{"formula": "InAl2As3", "sg": "P3m1", "xc": "PBE", "remark": "doubtful: it includes the strain energy of another functional's geometry", "formation energy [eV atom⁻¹]": -0.4}